Simulation summary

Calculations on one impact of a neutral 5 eV H atom on Si(100)-(2×1):H with one H per dimer Si atom (perpendicular incidence, path 1.92 Å from one Si lying 1.2 Å below the top and 0.14 Å from a second Si lying 2.5 Å below the top, slab temperature 0 K) with r2SCAN molecular dynamics (remark: not checked against measurements; one trajectory, not a mean) yield a substrate broken-bond count (final state) of 0.00. With r2SCAN molecular dynamics, we obtain for one impact of a neutral 25 eV Ar atom on hydroxylated monoclinic HfO2(-111), with 2.3 terminal OH and 2.3 bridging OH per nm², after adding 3.1 HF per nm² (normal incidence, impact line 0.31 Å from a Hf atom 2.1 Å below the top and 1.68 Å from an O atom 1.6 Å below the top, slab at 0 K) (remark: not checked against measurements; one trajectory, not a mean) a substrate broken-bond count (final state) of 0.00. Calculations on one impact of a neutral 15 eV Ar atom on clean TiN(100) surface (θ_i = 0°, aim point 0.1 Å off the centre of the largest gap between the top atoms, impact parameters 1.40 Å and 1.58 Å to two N atoms at the top, T = 0 K) with r2SCAN molecular dynamics (remark: not checked against measurements; one trajectory, not a mean) yield a substrate broken-bond count (final state) of 0.00.